First-principles data

Within r²SCAN + spin-orbit coupling, CrAu3 (I4/mmm) is found to have an orbital moments (spins along c, Cr) of -0.027 μB and an orbital moments (spins along a, Cr) of -0.029 μB.
Within DFT (r2SCAN), RbPtPb (C2/m) is found to have a field gradient Vzz (Pt) of 15.7 ×10²¹ V/m² and a field gradient's asymmetry (Pt) of 0.54.